HSE06 predicts that As substituting for Te (4-fold site) in K2Te5 (C2/m) (1 in 20) has a theoretical max. energy gap near E_F of 0.716 eV and a theoretical HOMO-LUMO energy gap ΔE_HL of 0.000 eV.
HSE06+D3(BJ) gives a neutral Cd_{i} center in CdAt2 (R-3m) (24-atom cell) a theoretical max. energy gap near E_F of 1.092 eV and a theoretical HOMO-LUMO energy gap ΔE_HL of 0.000 eV.